{"formula": "(100) TiNi2Al5 surface", "sg": "I4/mmm", "case": "7.8 Å thick film", "xc": "DFT (LDA)", "remark": "doubtful: it includes the strain energy of another functional's geometry", "surface energy σ [J/m2]": 2.07}
{"formula": "La2Zn3GaGe4", "sg": "C222", "case": "La-site Ba, sublattice concentration 1/6", "xc": "GAM", "DOS near EF (about ±0.4 eV) [states/eV per atom]": 0.424}
{"formula": "La2Os4Ga3CuC2", "sg": "I4mm", "xc": "DFT (PBEsol)", "remark": "doubtful: the cell and its end members may not have kept one structure", "mixing energy relative to LaOs2Ga2C and LaOs2Cu2C in the P4/mmm structure [meV per atom]": -53.50}
{"formula": "La2Cu2O5", "sg": "Pbam", "xc": "HISS", "DOS near EF (about ±0.4 eV) [states/eV per atom]": 0.187}
{"formula": "Hf2Zr2VS10", "sg": "C2/m", "case": "Zr-site Ga, sublattice concentration 1/4", "xc": "vdW-DF-cx", "total spin moment ms of the cell [Bohr magnetons]": 1, "max. atomic spin moment ms [Bohr magnetons]": 0.827}
{"formula": "ErPdCu4", "sg": "F-43m", "case": "Zn substituting for Pd, 1 in 4", "xc": "HISS", "remark": "doubtful: the cells may be in different spin or electronic states, so their differences needn't come from the stated change", "DOS near EF (about ±0.4 eV) [states/eV per atom]": 0.355, "spin polarization P close to the Fermi level [%]": 1.32, "total spin moment ms of the cell [Bohr magnetons]": 12.61, "max. atomic spin moment ms [Bohr magnetons]": 3.043}
{"formula": "Pd4Pt2CoAl2", "sg": "Cm", "xc": "SOGGA", "remark": "doubtful: it includes the strain energy of another functional's geometry", "formation enthalpy [eV per atom]": -0.51}
{"formula": "VPd2Au2", "sg": "I4/mmm", "case": "neutral Pd vacancy, 25-atom cell", "xc": "DFT (r2SCAN)", "mean radial shift ⟨Δr⟩ of the defect's first neighbours (negative if inward) [Å]": -0.027, "max. displacement of host atoms [Å]": 0.132}
{"formula": "Heusler TiPd2In", "case": "Pd-site Au, sublattice concentration 1/16", "xc": "r2SCAN+SOC", "DOS near EF (about ±0.4 eV) [states/eV per atom]": 0.703}
{"formula": "(11-20) Ca4Ag2ZnGa surface", "sg": "R-3m", "case": "7.7 Å thick film", "xc": "GAM", "vacuum work function [eV]": 3.08}
{"formula": "YbPdPb", "sg": "P-62m", "xc": "DFT (LDA)", "DOS near EF (about ±0.4 eV) [states/eV per atom]": 0.459}
{"formula": "TiWN2", "sg": "P3m1", "case": "O substituting for N (next to 1 Ti and 3 W), 6.25% O", "xc": "DFT (PBEsol)", "DOS near EF (about ±0.4 eV) [states/eV per atom]": 0.528}
{"formula": "MnFeGa12", "sg": "Amm2", "case": "Ga-site Al (next to 1 Fe and 10 Ga), sublattice concentration 1/24", "xc": "hybrid DFT (HSE06)", "remark": "doubtful: the cells may differ in a second way, such as a distortion that only some of them made, so their differences needn't come from the stated change", "DOS near EF (about ±0.4 eV) [states/eV per atom]": 0.219}
{"formula": "SnHg3S4", "sg": "P-43m", "xc": "DFT (PBEsol)", "computed band gap Eg [eV]": 0.26}
{"formula": "CaCuAs", "sg": "P-6m2", "case": "(11-20) surface, 8.1 Å film", "xc": "SevenNet-0 (machine-learned potential)", "surface energy σ [J/m2]": 0.82}
{"formula": "(100) Fe4Pt4Ni surface", "sg": "I4/mmm", "case": "8.1 Å thick film", "xc": "DFT (r2SCAN)", "DOS near EF (about ±0.2 eV) [states/eV per atom]": 0.773, "spin polarization P close to the Fermi level [%]": -61.21, "max. atomic spin moment ms [Bohr magnetons]": 3.156}
{"formula": "Fr2AgBiCl6", "sg": "Fm-3m", "case": "neutral vacant Cl site, 30-site supercell", "xc": "revPBE0", "remark": "doubtful", "computed largest spacing between adjacent energy levels near the Fermi level [eV]": 2.056}
{"formula": "(001) Mo2IrNiGe2 surface", "sg": "P-4m2", "case": "18.9 Å thick film", "xc": "r2SCAN+rVV10", "surface energy σ [J/m2]": 1.72}
{"formula": "W2TiMoS8", "sg": "P3m1", "case": "Mo-site vanadium, sublattice concentration 1/4", "xc": "r2SCAN+rVV10+SOC", "DOS near EF (about ±0.4 eV) [states/eV per atom]": 0.190}
{"formula": "Co2Ag", "sg": "P-3m1", "case": "(10-10) surface, 9.1 Å film", "xc": "DFT (r2SCAN)", "average nearest-neighbor distance [Å]": 2.465, "film thickness t from the outermost nuclear positions [Å]": 8.377, "minimum atomic pair distance r_min [Å]": 2.362}
{"formula": "MgCdZn4O6", "sg": "Pm", "case": "neutral vacant O site (site 5 of 6), 24-atom cell, chemical potentials of the pure elements", "xc": "MACE-MPA-0+D3(BJ) (machine-learned potential)", "formation energy E_f [eV]": 4.90}
{"formula": "La2Al4Sn3Si", "sg": "Amm2", "xc": "hybrid DFT (HSE06)", "DOS near EF (about ±0.4 eV) [states/eV per atom]": 0.477, "Γ-point frequency of the computational cell's topmost phonon branch [1/cm]": 351.3}
{"formula": "KAlSe2", "sg": "C2/c", "xc": "hybrid DFT (HSE06)", "formation enthalpy [eV per atom]": -1.29}
{"formula": "SnPt2O6", "sg": "C2/m", "case": "sheet, 1 monolayer", "xc": "r2SCAN+D3(BJ)", "formation enthalpy [eV per atom]": -0.87}
{"formula": "(110) La3NPSb surface", "sg": "P21/m", "case": "11.5 Å thick film", "xc": "hybrid DFT (HSE06)", "electron affinity (EA) [eV]": 2.87}
{"formula": "Mg2CrMn3S8", "sg": "R-3m", "xc": "DFT (PBEsol)", "DOS near EF (about ±0.4 eV) [states/eV per atom]": 0.598, "spin polarization P close to the Fermi level [%]": -67.68, "max. atomic spin moment ms [Bohr magnetons]": 2.611}
{"formula": "Zn2CdHg4STe6", "sg": "Cm", "xc": "PET-MAD-S 1.6 (machine-learned potential)", "mean atomic volume [Å^3/atom]": 31.7}
{"formula": "NbAu4", "sg": "I4/mmm", "case": "(101) surface, 11.4 Å film", "xc": "SOGGA", "remark": "doubtful: it includes the strain energy of another functional's geometry", "surface energy σ [J/m2]": 1.79}
{"formula": "SrLa4Pt4", "case": "(100) film, slab thickness of about 10 Å, indexed in the ordered cell, La atoms nearest the surface replaced with Sc", "xc": "DFT (PBEsol)", "average nearest-neighbor distance [Å]": 2.735, "z_max − z_min of the atomic positions [Å]": 8.040, "nearest-neighbor distance between a substituted site and the rest of the film [Å]": 2.553}
{"formula": "Zr6SnBi2", "sg": "P31m", "xc": "DFT (PBEsol)", "DOS near EF (about ±0.4 eV) [states/eV per atom]": 0.686}
{"formula": "(110) SrAsH surface", "sg": "P21/m", "case": "15.8 Å thick film", "xc": "PET-OMat-S (machine-learned potential)", "surface energy σ [J/m2]": 0.28}
{"formula": "D022 TiAl3", "case": "Al-site Pd (site 2 of 2), sublattice concentration 1/27", "xc": "hybrid DFT (HSE06)", "DOS near EF (about ±0.4 eV) [states/eV per atom]": 0.414}